Calculated properties

bare Co(0001) versus amorphous SiO2 with 4.1 OH per nm², initial uptake of bis(acetylacetonato)dicarbonylruthenium with no inhibitor, precursor at 10 Pa; transition-state theory on rev-vdW-DF2//r²SCAN+rVV10 (no better than guessing on published processes) (remark: this method missed its lab check on sticking probabilities; first steps on ideal surfaces, not a film's selectivity; one patch of a glass that a learned potential made; the slab has a lower form; this approach missed its lab check on selectivity; uptake on Co(0001) may be too high; uptake on SiO2 is rough); log10 of the ratio of the uptake rate on Co(0001) to that on SiO2 at 250 °C 11.5; log10 of the ratio of the uptake rate on Co(0001) to that on SiO2 at 350 °C 10.0